Relaxed structures from a DFT study of CH3OH adsorbed on Ru(0001) precovered with 2.9 PF3 per nm²

They can include metastable forms and reference structures, such as a clean host or a free molecule. Learned potentials proposed many of the starting structures, and made any amorphous part.

A slab (CF9H4OP3Ru64), relaxed in rev-vdW-DF2 with the first 32 atoms held:
82
Lattice="10.8425 0 0 -5.4212 9.3898 0 0 0 22.5" pbc="T T F"
Ru 0 1.565 6
Ru 2.711 1.565 6
Ru 5.421 1.565 6
Ru 8.132 1.565 6
Ru -1.355 3.912 6
Ru 1.355 3.912 6
Ru 4.066 3.912 6
Ru 6.777 3.912 6
Ru -2.711 6.26 6
Ru 0 6.26 6
Ru 2.711 6.26 6
Ru 5.421 6.26 6
Ru -4.066 8.607 6
Ru -1.355 8.607 6
Ru 1.355 8.607 6
Ru 4.066 8.607 6
Ru 1.355 0.783 8.138
Ru 4.066 0.783 8.138
Ru 6.777 0.783 8.138
Ru 9.487 0.783 8.138
Ru 0 3.13 8.138
Ru 2.711 3.13 8.138
Ru 5.421 3.13 8.138
Ru 8.132 3.13 8.138
Ru -1.355 5.477 8.138
Ru 1.355 5.477 8.138
Ru 4.066 5.477 8.138
Ru 6.777 5.477 8.138
Ru -2.711 7.825 8.138
Ru 0 7.825 8.138
Ru 2.711 7.825 8.138
Ru 5.421 7.825 8.138
Ru 4.06 3.916 10.248
Ru -4.074 8.611 10.245
Ru 0.014 1.562 10.266
Ru 2.721 1.559 10.264
Ru 5.43 1.555 10.269
Ru 8.125 1.571 10.251
Ru -1.349 3.903 10.275
Ru 1.361 3.912 10.287
Ru 6.789 3.91 10.272
Ru -2.698 6.25 10.265
Ru 0 6.261 10.272
Ru 2.715 6.256 10.289
Ru 5.432 6.255 10.267
Ru -1.344 8.603 10.262
Ru 1.367 8.606 10.275
Ru 4.075 8.598 10.264
Ru 1.371 0.805 12.322
Ru 4.067 0.777 12.323
Ru 6.765 0.763 12.327
Ru 0.004 3.127 12.322
Ru 2.702 3.098 12.316
Ru 8.145 3.151 12.33
Ru -1.366 5.453 12.326
Ru 4.09 5.498 12.318
Ru 6.783 5.472 12.326
Ru 0.018 7.85 12.321
Ru 2.716 7.829 12.32
Ru 5.411 7.798 12.322
Ru 9.487 0.785 12.447
Ru 5.409 3.133 12.448
Ru 1.356 5.489 12.376
Ru -2.717 7.827 12.441
P 9.485 0.781 14.639
P 5.278 3.122 14.636
O 1.351 5.362 14.614
P -2.703 7.838 14.636
H 1.814 4.527 14.827
H 1.294 7.317 15.245
H 2.94 6.588 15.277
F 5.089 1.763 15.432
F 4.096 3.912 15.387
F -1.359 7.533 15.432
F 4.609 8.907 15.438
F -3.09 9.152 15.438
F 8.124 0.917 15.451
F -0.547 1.875 15.456
F 6.453 3.702 15.524
C 1.871 6.413 15.474
F -3.626 6.841 15.453
H 1.712 6.123 16.522

A slab (CF9H4OP3Ru64), relaxed in rev-vdW-DF2 with the first 32 atoms held:
82
Lattice="10.8425 0 0 -5.4212 9.3898 0 0 0 22.5" pbc="T T F"
Ru 0 1.565 6
Ru 2.711 1.565 6
Ru 5.421 1.565 6
Ru 8.132 1.565 6
Ru -1.355 3.912 6
Ru 1.355 3.912 6
Ru 4.066 3.912 6
Ru 6.777 3.912 6
Ru -2.711 6.26 6
Ru 0 6.26 6
Ru 2.711 6.26 6
Ru 5.421 6.26 6
Ru -4.066 8.607 6
Ru -1.355 8.607 6
Ru 1.355 8.607 6
Ru 4.066 8.607 6
Ru 1.355 0.783 8.138
Ru 4.066 0.783 8.138
Ru 6.777 0.783 8.138
Ru 9.487 0.783 8.138
Ru 0 3.13 8.138
Ru 2.711 3.13 8.138
Ru 5.421 3.13 8.138
Ru 8.132 3.13 8.138
Ru -1.355 5.477 8.138
Ru 1.355 5.477 8.138
Ru 4.066 5.477 8.138
Ru 6.777 5.477 8.138
Ru -2.711 7.825 8.138
Ru 0 7.825 8.138
Ru 2.711 7.825 8.138
Ru 5.421 7.825 8.138
Ru 4.063 3.915 10.245
Ru 0.011 1.567 10.261
Ru 2.725 1.567 10.268
Ru 5.431 1.555 10.26
Ru 8.128 1.573 10.261
Ru -1.353 3.897 10.259
Ru 1.355 3.913 10.287
Ru 6.797 3.911 10.261
Ru 5.427 6.248 10.278
Ru -2.709 6.262 10.261
Ru 0.012 6.259 10.272
Ru 2.718 6.257 10.292
Ru -4.064 8.611 10.265
Ru -1.349 8.592 10.273
Ru 1.366 8.608 10.278
Ru 4.074 8.6 10.257
Ru 1.385 0.792 12.323
Ru 4.058 0.754 12.325
Ru 6.772 0.766 12.323
Ru 0.011 3.116 12.324
Ru 2.701 3.103 12.312
Ru 8.137 3.129 12.329
Ru 4.094 5.492 12.315
Ru 6.766 5.492 12.323
Ru -2.728 7.85 12.319
Ru 2.717 7.834 12.321
Ru 5.431 7.802 12.322
Ru 0.015 7.856 12.329
Ru 9.494 0.788 12.449
Ru -1.373 5.479 12.443
Ru 1.383 5.483 12.378
Ru 5.416 3.127 12.454
P 9.568 0.784 14.641
P 5.229 2.987 14.632
O 1.529 5.345 14.618
P -1.592 5.684 14.625
H 1.889 4.457 14.816
H 3.298 6.323 15.228
H 1.787 7.298 15.198
F -3.014 5.995 15.262
F -0.18 1.635 15.416
F 5.119 1.576 15.351
F 3.969 3.644 15.39
C 2.22 6.321 15.444
F -0.81 6.82 15.416
F 4.387 8.817 15.44
F 8.319 1.266 15.494
F 6.326 3.599 15.594
F -1.219 4.485 15.592
H 2.034 6.085 16.501

A slab (CF9H4OP3Ru64), relaxed in rev-vdW-DF2 with the first 32 atoms held:
82
Lattice="10.8425 0 0 -5.4212 9.3898 0 0 0 22.5" pbc="T T F"
Ru 0 1.565 6
Ru 2.711 1.565 6
Ru 5.421 1.565 6
Ru 8.132 1.565 6
Ru -1.355 3.912 6
Ru 1.355 3.912 6
Ru 4.066 3.912 6
Ru 6.777 3.912 6
Ru -2.711 6.26 6
Ru 0 6.26 6
Ru 2.711 6.26 6
Ru 5.421 6.26 6
Ru -4.066 8.607 6
Ru -1.355 8.607 6
Ru 1.355 8.607 6
Ru 4.066 8.607 6
Ru 1.355 0.783 8.138
Ru 4.066 0.783 8.138
Ru 6.777 0.783 8.138
Ru 9.487 0.783 8.138
Ru 0 3.13 8.138
Ru 2.711 3.13 8.138
Ru 5.421 3.13 8.138
Ru 8.132 3.13 8.138
Ru -1.355 5.477 8.138
Ru 1.355 5.477 8.138
Ru 4.066 5.477 8.138
Ru 6.777 5.477 8.138
Ru -2.711 7.825 8.138
Ru 0 7.825 8.138
Ru 2.711 7.825 8.138
Ru 5.421 7.825 8.138
Ru 1.346 3.914 10.248
Ru -2.718 6.264 10.25
Ru 0.011 1.559 10.271
Ru 2.712 1.555 10.259
Ru 5.42 1.563 10.268
Ru 8.136 1.56 10.284
Ru -1.345 3.898 10.254
Ru 4.074 3.908 10.256
Ru 6.788 3.913 10.28
Ru 5.426 6.247 10.27
Ru 0.012 6.258 10.259
Ru 2.723 6.256 10.27
Ru -4.055 8.606 10.271
Ru -1.35 8.595 10.279
Ru 1.364 8.603 10.281
Ru 4.063 8.612 10.271
Ru 1.377 0.774 12.323
Ru 4.067 0.754 12.329
Ru 6.751 0.782 12.319
Ru 0.003 3.132 12.31
Ru 5.442 3.133 12.325
Ru 8.114 3.136 12.313
Ru 1.374 5.499 12.32
Ru 4.065 5.462 12.322
Ru 6.771 5.451 12.326
Ru -2.701 7.845 12.328
Ru 0.014 7.841 12.327
Ru 2.688 7.807 12.33
Ru 9.476 0.805 12.384
Ru 2.702 3.126 12.444
Ru -1.351 5.474 12.447
Ru 5.427 7.805 12.438
O 9.516 0.978 14.62
P 2.648 3.043 14.632
P -1.211 5.511 14.633
P 5.443 7.554 14.626
H -0.682 1.667 14.877
H 7.709 0.209 15.213
H 7.796 2.005 15.284
F 0.204 5.65 15.347
F 6.004 6.211 15.271
F 3.549 2.007 15.43
F 1.278 2.685 15.397
C 8.342 1.067 15.468
F -1.709 4.26 15.494
F 3.004 4.311 15.511
F -1.947 6.622 15.489
F 4.091 7.582 15.459
F -4.584 8.552 15.551
H 8.658 1 16.518

A slab (CF9H4OP3Ru64), relaxed in rev-vdW-DF2 with the first 32 atoms held:
82
Lattice="10.8425 0 0 -5.4212 9.3898 0 0 0 22.5" pbc="T T F"
Ru 0 1.565 6
Ru 2.711 1.565 6
Ru 5.421 1.565 6
Ru 8.132 1.565 6
Ru -1.355 3.912 6
Ru 1.355 3.912 6
Ru 4.066 3.912 6
Ru 6.777 3.912 6
Ru -2.711 6.26 6
Ru 0 6.26 6
Ru 2.711 6.26 6
Ru 5.421 6.26 6
Ru -4.066 8.607 6
Ru -1.355 8.607 6
Ru 1.355 8.607 6
Ru 4.066 8.607 6
Ru 1.355 0.783 8.138
Ru 4.066 0.783 8.138
Ru 6.777 0.783 8.138
Ru 9.487 0.783 8.138
Ru 0 3.13 8.138
Ru 2.711 3.13 8.138
Ru 5.421 3.13 8.138
Ru 8.132 3.13 8.138
Ru -1.355 5.477 8.138
Ru 1.355 5.477 8.138
Ru 4.066 5.477 8.138
Ru 6.777 5.477 8.138
Ru -2.711 7.825 8.138
Ru 0 7.825 8.138
Ru 2.711 7.825 8.138
Ru 5.421 7.825 8.138
Ru 8.141 1.563 10.249
Ru 0.006 1.552 10.266
Ru 2.718 1.567 10.256
Ru 5.426 1.553 10.263
Ru -1.358 3.914 10.259
Ru 1.368 3.909 10.269
Ru 4.066 3.914 10.267
Ru 6.792 3.91 10.264
Ru -2.704 6.258 10.291
Ru 0.01 6.251 10.254
Ru 2.717 6.251 10.269
Ru 5.421 6.254 10.258
Ru -4.059 8.601 10.288
Ru -1.35 8.602 10.286
Ru 1.355 8.611 10.258
Ru 4.081 8.606 10.262
Ru 1.357 0.784 12.323
Ru 4.071 0.784 12.319
Ru 6.779 0.781 12.32
Ru 9.492 0.78 12.322
Ru 2.712 3.125 12.327
Ru 8.133 3.128 12.322
Ru -1.344 5.478 12.322
Ru 1.356 5.478 12.326
Ru 4.071 5.477 12.327
Ru 6.774 5.474 12.321
Ru 0.007 7.821 12.319
Ru 5.418 7.82 12.324
Ru -0.004 3.13 12.443
Ru 5.423 3.125 12.443
Ru -2.711 7.822 12.37
Ru 2.712 7.828 12.444
P 5.359 3.069 14.637
P -0.002 3.154 14.64
P 2.695 7.841 14.64
O -2.625 8.007 14.607
H -1.684 8.183 14.808
H 6.65 6.861 15.274
F 5.859 1.782 15.427
F 3.98 3.227 15.41
F -1.369 3.268 15.444
F 0.766 4.298 15.43
H -2.603 6.03 15.355
F 1.322 7.736 15.442
F 3.276 9.081 15.443
F 0.591 1.931 15.458
F 6.169 4.13 15.501
F 3.465 6.718 15.458
C -3.128 6.985 15.51
H -3.01 7.334 16.544

A slab (CF9H4OP3Ru64), relaxed in rev-vdW-DF2 with the first 32 atoms held:
82
Lattice="10.8425 0 0 -5.4212 9.3898 0 0 0 22.5" pbc="T T F"
Ru 0 1.565 6
Ru 2.711 1.565 6
Ru 5.421 1.565 6
Ru 8.132 1.565 6
Ru -1.355 3.912 6
Ru 1.355 3.912 6
Ru 4.066 3.912 6
Ru 6.777 3.912 6
Ru -2.711 6.26 6
Ru 0 6.26 6
Ru 2.711 6.26 6
Ru 5.421 6.26 6
Ru -4.066 8.607 6
Ru -1.355 8.607 6
Ru 1.355 8.607 6
Ru 4.066 8.607 6
Ru 1.355 0.783 8.138
Ru 4.066 0.783 8.138
Ru 6.777 0.783 8.138
Ru 9.487 0.783 8.138
Ru 0 3.13 8.138
Ru 2.711 3.13 8.138
Ru 5.421 3.13 8.138
Ru 8.132 3.13 8.138
Ru -1.355 5.477 8.138
Ru 1.355 5.477 8.138
Ru 4.066 5.477 8.138
Ru 6.777 5.477 8.138
Ru -2.711 7.825 8.138
Ru 0 7.825 8.138
Ru 2.711 7.825 8.138
Ru 5.421 7.825 8.138
Ru 0 1.56 10.265
Ru 2.716 1.565 10.274
Ru 5.436 1.557 10.26
Ru 8.141 1.559 10.266
Ru -1.34 3.912 10.28
Ru 1.361 3.913 10.28
Ru 4.074 3.909 10.285
Ru 6.776 3.92 10.26
Ru 0.003 6.245 10.262
Ru -2.698 6.252 10.256
Ru 2.717 6.263 10.263
Ru 5.43 6.251 10.26
Ru -4.053 8.609 10.261
Ru -1.357 8.607 10.259
Ru 1.366 8.607 10.267
Ru 4.069 8.609 10.264
Ru 1.385 0.777 12.312
Ru 4.057 0.8 12.325
Ru 6.787 0.779 12.326
Ru 9.465 0.765 12.319
Ru 2.736 3.129 12.313
Ru 5.402 3.127 12.327
Ru -1.361 5.492 12.328
Ru 1.379 5.486 12.322
Ru 4.06 5.465 12.326
Ru 6.778 5.484 12.321
Ru -2.707 7.82 12.321
Ru 2.713 7.83 12.325
Ru 0.029 3.121 12.384
Ru 8.112 3.137 12.437
Ru -0.004 7.824 12.442
Ru 5.426 7.83 12.445
O 0.148 2.948 14.623
P 7.863 3.188 14.625
P -0.04 7.936 14.636
P 5.43 7.928 14.632
H 0.015 2.002 14.841
H 2.199 2.978 15.119
H 1.298 4.532 15.241
F 6.41 3.21 15.274
C 1.248 3.452 15.419
F -1.247 8.639 15.391
F 1.123 8.677 15.422
F -5.255 9.348 15.383
F 8.429 2.002 15.524
F -2.384 4.379 15.484
F -0.034 6.609 15.512
F 6.534 7.179 15.487
F 4.179 7.442 15.478
H 1.039 3.254 16.48
